First-principles data

Crystal; System; Method; Remark; Result
one H atom replacing one Si atom 3.1 Å under the Si-terminated (111) face of TiSi2 in the C54 structure; axes a < b < c, H sits at the side of the vacancy, whose formation is included; RPBE on rescaled rev-vdW-DF2 geometries; "the same calculation in rev-vdW-DF2 missed its lab check on pure metals; the clean surface is partly reconstructed"; "substitution energy (H taken from gaseous ½ H2, Si returned to solid Si) 1.55 eV; energy of the impurity at this site relative to the same kind of site 4.4 Å deep (negative means more stable here) -0.37 eV"
Ru in place of one Nb atom 4.1 Å below the Si-terminated NbSi2(10-12) surface; -; BEEF-vdW on rescaled rev-vdW-DF2 geometries; the same calculation in rev-vdW-DF2 missed its lab check on pure metals; Ru-for-Nb substitution energy vs. solid ruthenium and niobium 0.66 eV
substitutional Pt at a lattice site 2.3 Å below the stepped Ru(10-15) surface; -; BEEF-vdW on rescaled rev-vdW-DF2 geometries; the same calculation in rev-vdW-DF2 missed its lab check on pure metals; "Pt-for-Ru substitution energy vs. solid platinum and ruthenium 0.24 eV; energy of the impurity at this site relative to the same kind of site 3.9 Å deep (negative means more stable here) 0.20 eV"
substitutional Mg on one Si site 0.5 Å below the Si-terminated (112) surface of tetragonal MoSi2; -; rev-vdW-DF2; this method missed its lab check on pure metals; "Mg-for-Si substitution energy vs. solid magnesium and silicon -0.07 eV; energy of the impurity at this site relative to the same kind of site 4.4 Å deep (negative means more stable here) -1.45 eV"
Hf in place of one W atom 3.1 Å below the Si-terminated tetragonal WSi2(112) surface; -; r2SCAN+rVV10 on rescaled rev-vdW-DF2 geometries; the same calculation in rev-vdW-DF2 missed its lab check on pure metals; "Hf-for-W substitution energy vs. solid hafnium and tungsten 0.14 eV; energy of the impurity at this site relative to the same kind of site 5.1 Å deep (negative means more stable here) -0.36 eV"
S-substituted Cu(100) (one host atom replaced in the top layer); S moves off-site on relaxation; RPBE on rescaled rev-vdW-DF2 geometries; the same calculation in rev-vdW-DF2 missed its lab check on pure metals; "substitution energy of S for Cu (S referenced to gas-phase H2S minus H2, Cu to solid Cu) -0.70 eV; energy of the impurity at this site relative to the same kind of site 5.4 Å deep (negative means more stable here) -1.76 eV"
Sn-substituted Mo(110) (one host atom replaced in the top layer); -; RPBE on rescaled rev-vdW-DF2 geometries; the same calculation in rev-vdW-DF2 missed its lab check on pure metals; "Sn-for-Mo substitution energy vs. α-Sn(s) and Mo(s) -1.49 eV; energy of the impurity at this site relative to the same kind of site 4.4 Å deep (negative means more stable here) -2.25 eV"
P in place of one Si atom 5.0 Å below the Ni/Si-terminated NiSi(010) surface; axes b < a < c; r2SCAN+rVV10 on rescaled rev-vdW-DF2 geometries; the same calculation in rev-vdW-DF2 missed its lab check on pure metals; substitution energy of P for Si (P referenced to gas-phase PH3 minus 3/2 H2, Si to solid Si) -0.07 eV
substitutional O at the Al site 4.2 Å below the Al/Ni-terminated NiAl(110) surface; O moves off-site on relaxation; r2SCAN+rVV10 on rescaled rev-vdW-DF2 geometries; the same calculation in rev-vdW-DF2 missed its lab check on pure metals; substitution energy of O for Al (O referenced to gas-phase H2O minus H2, Al to solid Al) 3.76 eV
substitutional N at a lattice site 2.2 Å below the stepped Ir(211) surface; N moves off-site on relaxation; rev-vdW-DF2; "this method missed its lab check on pure metals; metastable, as the impurity lies over 1 eV lower away from the site"; "substitution energy of N for Ir (N referenced to gas-phase NH3 minus 3/2 H2, Ir to solid Ir) 3.84 eV; energy of the impurity at this site relative to the same kind of site 4.6 Å deep (negative means more stable here) -0.67 eV"
substitutional Ni at the Co site 1.9 Å below the Co/Si-terminated CoSi2(110) surface; -; rev-vdW-DF2; this method missed its lab check on pure metals; "substitution energy (Ni taken from ferromagnetic solid Ni, Co returned to ferromagnetic solid Co) 0.00 eV; energy of the impurity at this site relative to the same kind of site 3.8 Å deep (negative means more stable here) -0.05 eV"
substitutional Mo at a site 4.3 Å below the Rh(111) surface; -; r2SCAN+rVV10 on rescaled rev-vdW-DF2 geometries; "the same calculation in rev-vdW-DF2 missed its lab check on pure metals; the slab may have a lower magnetic state"; Mo-for-Rh substitution energy vs. solid molybdenum and rhodium -1.03 eV
Al/Co-terminated CoAl(110) with one Co atom 0.2 Å below the surface replaced by Ru; -; BEEF-vdW on rescaled rev-vdW-DF2 geometries; "the same calculation in rev-vdW-DF2 missed its lab check on pure metals; run without spin, though it may be magnetic"; "substitution energy of Ru for Co relative to solid Ru and ferromagnetic bulk Co -0.17 eV; energy of the impurity at this site relative to the same kind of site 4.1 Å deep (negative means more stable here) -0.01 eV"
Sb in place of one Si atom in the top plane of the Si-terminated MnP-type RhSi(011) surface; axes b < a < c; RPBE on rescaled rev-vdW-DF2 geometries; the same calculation in rev-vdW-DF2 missed its lab check on pure metals; "substitution energy of Sb for Si (Sb referenced to gas-phase SbH3 minus 3/2 H2, Si to solid Si) -1.15 eV; energy of the impurity at this site relative to the same kind of site 4.2 Å deep (negative means more stable here) -1.54 eV"
Co/Si-terminated CoSi(100) with one Si atom 4.4 Å below the surface replaced by Zn; -; rev-vdW-DF2; "this method missed its lab check on pure metals; the clean slab may be magnetic"; Zn-for-Si substitution energy vs. solid zinc and silicon 1.19 eV
single Si antisite atom on the Ta sublattice, 3.3 Å beneath the Si-terminated (10-12) surface of TaSi2; -; rev-vdW-DF2; "this method missed its lab check on pure metals; metastable, as a structure with a displaced host atom lies lower"; "Si-for-Ta substitution energy vs. solid silicon and tantalum 3.46 eV; energy of the impurity at this site relative to the same kind of site 4.2 Å deep (negative means more stable here) -0.46 eV"
Ag in place of one Al atom 4.0 Å below the Al-terminated Al3Ti(110) surface; -; RPBE on rescaled rev-vdW-DF2 geometries; the same calculation in rev-vdW-DF2 missed its lab check on pure metals; Ag-for-Al substitution energy vs. solid silver and aluminum 1.42 eV
substitutional W at a site 1.9 Å below the Pd(100) surface; -; rev-vdW-DF2; this method missed its lab check on pure metals; "W-for-Pd substitution energy vs. solid tungsten and palladium -1.65 eV; energy of the impurity at this site relative to the same kind of site 3.9 Å deep (negative means more stable here) -0.15 eV"
Ti in place of one Co atom in the top plane of the ferromagnetic Co(0001) surface; -; rev-vdW-DF2; this method missed its lab check on pure metals; "substitution energy of Ti for Co relative to solid Ti and ferromagnetic bulk Co -0.83 eV; energy of the impurity at this site relative to the same kind of site 4.0 Å deep (negative means more stable here) -0.17 eV"
substitutional Sn at a site 4.6 Å below the W(100) surface; -; rev-vdW-DF2; this method missed its lab check on pure metals; Sn-for-W substitution energy vs. α-Sn(s) and W(s) 2.14 eV
Si substituting for one Ru atom at a depth of 1.3 Å in Al-terminated RuAl(100); -; RPBE on rescaled rev-vdW-DF2 geometries; the same calculation in rev-vdW-DF2 missed its lab check on pure metals; "Si-for-Ru substitution energy vs. solid silicon and ruthenium 1.46 eV; energy of the impurity at this site relative to the same kind of site 4.3 Å deep (negative means more stable here) 0.74 eV"
single Si antisite atom on the Pt sublattice, 1.0 Å beneath the Si-terminated (011) surface of PtSi; shortest axis b, longest axis c, silicon relaxes out of the lattice site; RPBE on rescaled rev-vdW-DF2 geometries; the same calculation in rev-vdW-DF2 missed its lab check on pure metals; "Si-for-Pt substitution energy vs. solid silicon and platinum 2.22 eV; energy of the impurity at this site relative to the same kind of site 4.0 Å deep (negative means more stable here) -0.50 eV"